Calculated properties

## Cd3S3TeZn (P3m1), -2% uniaxial strain along [11-20]
SevenNet-0+D3(BJ) (machine-learned potential) results
E_strained − E_unstrained: 0.446 meV per atom
uniaxial stress σ (positive in tension): -0.511 GPa

## In2S2SeTeZn (P1)
WC results
CBM effective mass: 0.13 m_0

## C46H44N6Se2 (P-1)
rVV10 results
remark: doubtful
CBM effective mass: 2.83 m_0

## C18H16N2O4 (P-1), -3% biaxial strain in the (100) plane, other dimensions held
HSE06+D3 results
average nearest-neighbor distance: 1.123 Å
min. C–1NN distance: 1.080 Å
longest C–neighbour distance in the first coordination sphere: 1.468 Å